DFT results

When the step in which surface-bound Al(CH3CH(CH2)CH3)3 and ScCl3 react to leave Al(CH3CH(CH2)CH3)3Cl and ScCl2 bound to the (111) face of Al3Sc terminated by aluminum and scandium is calculated with harmonic transition-state theory on RPBE//rev-vdW-DF2 (remark: only an estimate, as no saddle converged), the base-10 logarithm of the per-site forward rate constant in s⁻¹ at 200 °C and unit coverages is 3.2, the base-10 logarithm of the per-site forward rate constant in s⁻¹ at 300 °C and unit coverages is 4.7, the base-10 logarithm of the per-site forward rate constant in s⁻¹ at 400 °C and unit coverages is 5.8 and the common logarithm of the rate constant of the back reaction in s⁻¹ per site, at 300 °C and unit coverages is 12.3.
When the reaction Ru(CH3CH(CH2)CH3)F4* + H* → RuF4* + CH3CH(CH3)CH3* on Al-terminated RuAl(100) is calculated with harmonic transition-state theory on rev-vdW-DF2 (remark: this method missed its lab check on barriers; the saddle is only one stage's, and another may be higher; a much lower path may exist; DFT didn't follow the whole path), the base-10 logarithm of the per-site forward rate constant in s⁻¹ at 200 °C and unit coverages is 0.1, the base-10 logarithm of the per-site forward rate constant in s⁻¹ at 300 °C and unit coverages is 2.4, the base-10 logarithm of the per-site forward rate constant in s⁻¹ at 400 °C and unit coverages is 3.9 and the common logarithm of the rate constant of the back reaction in s⁻¹ per site, at 300 °C and unit coverages is -1.9.
When the bond scission of adsorbed SiH3N(CH3)2 that gives N(CH3)2* and SiH3* on Si-terminated C54-type TiSi2(111) is calculated with harmonic transition-state theory on r2SCAN+rVV10//rev-vdW-DF2 (remark: the same calculation in rev-vdW-DF2 missed its lab check on barriers; only an estimate, as no saddle converged), the log10 of the rate constant of the forward reaction in s⁻¹ at 200 °C is 8.2, the log10 of the rate constant of the forward reaction in s⁻¹ at 300 °C is 9.0, the log10 of the rate constant of the forward reaction in s⁻¹ at 400 °C is 9.5, the common logarithm of the rate constant of the back reaction in s⁻¹ per site, at 300 °C and unit coverages is 8.6 and the log10 of the reaction probability per gas-surface collision at 300 °C is -0.2.
When cleavage of fluorine from surface-bound SiF3, with SiF2 and F both staying adsorbed, on tetragonal MoSi2(112) terminated by silicon is calculated with harmonic transition-state theory on optB88-vdW//rev-vdW-DF2 (remark: the same calculation in rev-vdW-DF2 missed its lab check on barriers), the log10 of the rate constant of the forward reaction in s⁻¹ at 200 °C is 7.4, the log10 of the rate constant of the forward reaction in s⁻¹ at 300 °C is 8.2, the log10 of the rate constant of the forward reaction in s⁻¹ at 400 °C is 8.8 and the common logarithm of the rate constant of the back reaction in s⁻¹ per site, at 300 °C and unit coverages is 9.0.
When the decomposition of chemisorbed or physisorbed SiHCl2 to surface-bound SiHCl and Cl on Co/Si-terminated CoSi(100) is calculated with harmonic transition-state theory on r2SCAN+rVV10//rev-vdW-DF2 (remark: the same calculation in rev-vdW-DF2 missed its lab check on barriers; the slab's lower magnetic state isn't used), the log10 of the rate constant of the forward reaction in s⁻¹ at 200 °C is 10.8, the log10 of the rate constant of the forward reaction in s⁻¹ at 300 °C is 11.1, the log10 of the rate constant of the forward reaction in s⁻¹ at 400 °C is 11.4 and the common logarithm of the rate constant of the back reaction in s⁻¹ per site, at 300 °C and unit coverages is 12.3.
We ran harmonic transition-state theory on RPBE//rev-vdW-DF2 on H atom transfer from adsorbed CH3CH(CH3)NCCH2 to the Si-terminated NiSi2(111) surface, leaving CH3C(CH3)NCCH2* and found that its log10 of the rate constant of the forward reaction in s⁻¹ at 200 °C is 3.7, its log10 of the rate constant of the forward reaction in s⁻¹ at 300 °C is 5.3, its log10 of the rate constant of the forward reaction in s⁻¹ at 400 °C is 6.4, its common logarithm of the rate constant of the back reaction in s⁻¹ per site, at 300 °C and unit coverages is 7.7 and its log10 of the reaction probability per gas-surface collision at 300 °C is -6.5.
When the reaction Si2H6* → SiH3SiH2* + H* on Si-terminated CoSi2(111) precovered with 6.3 CH2CHCH2 per nm² (in-plane cell area 1.12 nm²) is calculated with harmonic transition-state theory on optB88-vdW//rev-vdW-DF2 (remark: the same calculation in rev-vdW-DF2 missed its lab check on clean surfaces' barriers; the surface itself rearranges; the search may have missed a lower arrangement of the layer; the barrier may be too low, as DFT didn't follow the whole path; a lower path may have been missed), the log10 of the rate constant of the forward reaction in s⁻¹ at 200 °C is -10.6, the log10 of the rate constant of the forward reaction in s⁻¹ at 300 °C is -6.8, the log10 of the rate constant of the forward reaction in s⁻¹ at 400 °C is -4.2 and the log10 γ (reaction probability per gas-phase collision with the surface, no blocking by the layer, 300 °C) is -17.4.
We ran harmonic transition-state theory on rev-vdW-DF2 on the reaction cyclo[CH(SiI)CHCHCHCH]* → (Cp)* + SiI* on Si-terminated IrSi(011) (axes b < a < c) (remark: this method missed its lab check on barriers; no saddle, as the path falls straight to the products; further bonds break past the saddle) and found that its log10 of the rate constant of the forward reaction in s⁻¹ at 200 °C is 9.4, its log10 of the rate constant of the forward reaction in s⁻¹ at 300 °C is 10.1 and its log10 of the rate constant of the forward reaction in s⁻¹ at 400 °C is 10.6.
We ran harmonic transition-state theory on RPBE//rev-vdW-DF2 on the reaction Ru(Me-amd)2(CO)* → Ru(Me-amd)2* + CO* on Ru(10-15) (Me-amd: N,N'-dimethylacetamidinate) (remark: an earlier saddle may be higher) and found that its log10 of the rate constant of the forward reaction in s⁻¹ at 200 °C is 13.0, its log10 of the rate constant of the forward reaction in s⁻¹ at 300 °C is 13.1, its log10 of the rate constant of the forward reaction in s⁻¹ at 400 °C is 13.1 and its common logarithm of the rate constant of the back reaction in s⁻¹ per site, at 300 °C and unit coverages is 11.7.
When the reaction CH2CHCHC* → CHCHCHC* + H* on Si-terminated Mo3Si(110) is calculated with harmonic transition-state theory on optB88-vdW//rev-vdW-DF2 (remark: the same calculation in rev-vdW-DF2 missed its lab check on barriers), the log10 of the rate constant of the forward reaction in s⁻¹ at 200 °C is 5.2, the log10 of the rate constant of the forward reaction in s⁻¹ at 300 °C is 6.5, the log10 of the rate constant of the forward reaction in s⁻¹ at 400 °C is 7.4 and the common logarithm of the rate constant of the back reaction in s⁻¹ per site, at 300 °C and unit coverages is 8.3.
We ran harmonic transition-state theory on RPBE//rev-vdW-DF2 on *CH2C(O)CC(C)O → *CHC(O)CC(C)O + *H over Mo(321) and found that its log10 of the rate constant of the forward reaction in s⁻¹ at 200 °C is 10.0, its log10 of the rate constant of the forward reaction in s⁻¹ at 300 °C is 10.5, its log10 of the rate constant of the forward reaction in s⁻¹ at 400 °C is 10.9 and its common logarithm of the rate constant of the back reaction in s⁻¹ per site, at 300 °C and unit coverages is 4.2.
We ran harmonic transition-state theory on RPBE//rev-vdW-DF2 on the bond scission of adsorbed Ta(CH3O)2 that gives Ta(CH3O)* and CH3O* on the Al-terminated (110) surface of Al3Ta (remark: the saddle has no imaginary mode on a rigid slab; an earlier saddle may be higher) and found that its log10 of the rate constant of the forward reaction in s⁻¹ at 200 °C is 4.4, its log10 of the rate constant of the forward reaction in s⁻¹ at 300 °C is 5.8, its log10 of the rate constant of the forward reaction in s⁻¹ at 400 °C is 6.8 and its common logarithm of the rate constant of the back reaction in s⁻¹ per site, at 300 °C and unit coverages is 5.3.
When cyclo[CH(O)CH2CHCHCHCHCH2CH]_ad + O_ad → cyclo[C(O)CH2CHCHCHCHCH2CH]_ad + OH_ad on the (111) surface of Cu is calculated with harmonic transition-state theory on RPBE//rev-vdW-DF2, the base-10 logarithm of the per-site forward rate constant in s⁻¹ at 200 °C and unit coverages is 7.1, the base-10 logarithm of the per-site forward rate constant in s⁻¹ at 300 °C and unit coverages is 8.4, the base-10 logarithm of the per-site forward rate constant in s⁻¹ at 400 °C and unit coverages is 9.3 and the common logarithm of the rate constant of the back reaction in s⁻¹ per site, at 300 °C and unit coverages is -0.7.
We ran harmonic transition-state theory on rev-vdW-DF2 on the reaction CuCl* → Cu* + Cl* on Al-terminated θ-CuAl2(001) precovered with 6.8 CH3 per nm² (in-plane cell area 1.46 nm²) (remark: this method missed its lab check on clean surfaces' barriers; the surface itself rearranges; the layer rearranges into a higher form than its reference, and a lower one may exist; an adsorbed state may be short-lived; the saddle has no imaginary mode on a rigid slab) and found that its log10 of the rate constant of the forward reaction in s⁻¹ at 200 °C is 6.5, its log10 of the rate constant of the forward reaction in s⁻¹ at 300 °C is 7.4 and its log10 of the rate constant of the forward reaction in s⁻¹ at 400 °C is 8.1.
We ran harmonic transition-state theory on optB88-vdW//rev-vdW-DF2 on the reaction Zn(C2H5)* + H* → Zn* + C2H6* on W(110) (remark: the same calculation in rev-vdW-DF2 missed its lab check on barriers; a lower path, on which other bonds change too, may exist) and found that its base-10 logarithm of the per-site forward rate constant in s⁻¹ at 200 °C and unit coverages is -2.8, its base-10 logarithm of the per-site forward rate constant in s⁻¹ at 300 °C and unit coverages is -0.1, its base-10 logarithm of the per-site forward rate constant in s⁻¹ at 400 °C and unit coverages is 1.9 and its common logarithm of the rate constant of the back reaction in s⁻¹ per site, at 300 °C and unit coverages is 0.4.
When Ta(NH)F5* + H* → Ta(NH)F4* + HF* on the N-terminated ε-TaN(10-11) surface is calculated with harmonic transition-state theory on rev-vdW-DF2 (remark: this method missed its lab check on barriers; freeing the products takes more than this barrier; the barrier may be far too high, as the path may not begin at the reactant's lowest pose; only an estimate, as no saddle converged; a reactant or product has no intact minimum), the base-10 logarithm of the per-site forward rate constant in s⁻¹ at 200 °C and unit coverages is -2.5, the base-10 logarithm of the per-site forward rate constant in s⁻¹ at 300 °C and unit coverages is 0.1 and the base-10 logarithm of the per-site forward rate constant in s⁻¹ at 400 °C and unit coverages is 2.0.